Crystal & Space group & Case & Theory & Volume [Å³/atom] \\
\hline
rhombohedral ordered Cd0.75Zn0.25Se & R3m & P = 2 GPa & r²SCAN & 26 \\
tetragonal In1 Lu1 O8 V2 & I-4m2 & - & HISS & 12 \\